Computed values

Formula & Case & Method & Remark & Result \\
\hline
gaseous ZnMe⁻ & singlet, anion of: methylzinc & ωB97X-D3(BJ) & - & zero-point vibrational energy 0.883 eV; lowest normal-mode frequency (harmonic) 356 cm⁻¹; highest harmonic vibrational frequency 3049 cm⁻¹ \\
gaseous WCl(OH) & name: chloro(hydroxo)tungsten & ωB97M-V without VV10//ωB97X-D3(BJ) & a ground state's spin is unsure & dipole moment μ 2.75 D \\
adsorbed BCl$_3$ on clean GaN(10-10) & coverage 1.01 per nm², reacted: split into BCl2 (on N) and Cl (on Ga), 1 B-Cl bond opened & ωB97M-V//r²SCAN+rVV10 & not checked against measurements; other products may be lower & reaction energy for chemisorption from the gas, with reaction at the surface (negative = exothermic) -3.43 eV \\
clean Ru(0001) surface & reaction [C2H5S]* + Ru(EtCp)2 → EtCp* + [C2H5S]Ru(EtCp) (Ru(EtCp)2 = bis(ethylcyclopentadienyl)ruthenium) at a full inhibitor layer of diethyl sulfide (bound by Et2S → C2H5S* + C2H5*; 2.5 per nm²), A = 1.57 nm², P = 10 Pa & transition-state theory on optB88-vdW//r²SCAN+rVV10 & not checked against measurements; from a constrained structure, not a true saddle; with estimated vibrations & log10 k$_{fwd}$ (k$_{fwd}$ in s⁻¹, adsorbed reactant) at 250 °C -7.4 \\
second transition state in the aqueous cleavage of the Si-N bond of Si(OH)2-NH in the ring Si(OH)2NH(SiH2NH)3 (a cluster model of silicon nitride) by HF2⁻ & 3 further explicit waters, etchant at 1 mol/L, associative path; at this point: 2 H transfers & B3LYP-D4/C-PCM & - & distance between the central Si and the leaving N 1.730 Å; abs(ν$_{imag}$) 963 cm⁻¹ \\
non-crystalline InGaZnO$_4$ & Ga atom (with a share of the trapped electrons; neighbours O at 1.86, 1.89 and 1.91 Å; nearest metal Ga at 2.53 Å; 1.38 Å from the defect) at an O vacancy (charge 0; the missing O was bonded to 2 Ga and 1 Zn; nearest metals Ga at 1.4 Å, Ga at 1.5 Å, Zn at 2.8 Å, In at 2.9 Å and In at 3.4 Å) & r²SCAN & such values missed their lab check; a learned potential made the glass; includes a lasting rearrangement of the glass & ⁷¹Ga NMR quadrupolar coupling parameter C_Q -16.0 MHz; quadrupolar asymmetry 0.48 \\
gas-phase DEA reaction CrOBr + e⁻ → CrO + Br⁻ & - & B2GP-PLYP-D3(BJ)//ωB97X-D3(BJ) & not checked against measurements; spin-contaminated & E$_{th}$ (thermochemical, 0 K) 0.58 eV \\
octafluorocyclobutane adsorbed on Si(111), with one H on each top Si atom & coverage 0.87 × 10¹⁴ cm⁻², molecular state & r²SCAN+rVV10 & - & sum of the net atomic Bader charges over the adsorbate -0.04 e; vacuum level shift upon adsorption -0.02 eV \\
wurtzite AlN with Sc on 50% of the cation sites & (0001) film at -2% biaxial strain, one quasi-random Al24Sc24N48 cell, uniform polarization reversal through the layered hexagonal structure & r²SCAN & the same calculation in r2SCAN+rVV10 missed its lab check; real films switch at far lower fields & intrinsic E$_c$ from the steepest slope of the path (forward) 20.1 MV/cm; ideal coercive field from the steepest point of the switching energy profile, backward 19.6 MV/cm \\
Si-Si bond cleavage in Si(SiH$_3$)$_2$(OH)-SiH$_3$ (a cluster model of silicon) by F⁻ in aqueous solution & 3 additional explicit H₂O, etchant at 1 mol L⁻¹, associative reaction path & PBE0-D3(BJ)/SMD//B3LYP-D4 & this method missed its lab check; the change with temperature is unreliable & log10 of the pseudo-first-order Eyring rate constant per bond in s⁻¹ at 80 °C and 1 mol/L etchant 0.0 \\
isolated system of one neutral scandium atom and one neutral cobalt atom & putative electronic ground state & scalar-relativistic r²SCAN & - & E(HOMO) at a distance of 0.5 Å -3.86 eV; E(HOMO) at a distance of 0.6 Å -3.13 eV; E(HOMO) at a distance of 0.7 Å -3.98 eV; E(HOMO) at a distance of 0.8 Å -4.04 eV; E(HOMO) at a distance of 0.9 Å -3.90 eV; E(HOMO) at a distance of 1 Å -3.78 eV \\
hydroxylated monoclinic HfO2(-111), with 2.3 terminal OH and 2.3 bridging OH per nm² & surface O atom (bonded to 2 Hf, and to Hf of the adsorbate; 0.7 Å below the adsorbate-free surface's top heavy atom) beside the adsorbed product of the step (O)2Hf(C5H5)(NMe2)* + H2O → (O)2Hf(C5H5)(OH)* + HNMe2 (earlier: HfCp(NMe2)3 binds at O-H and loses NMe2 as HNMe2, then the grafted group loses NMe2 as HNMe2 to another O-H), coverage 0.76 per nm² & HSE06 ΔSCF on r²SCAN+rVV10 geometries & its lab check passed, but had no case like this; the product may have lower forms & BE(O 1s) relative to E$_{vac}$ of the surface prior to adsorption (single-line experimental calibration) 535.10 eV; ΔBE(O 1s) vs. the substrate peak -0.09 eV \\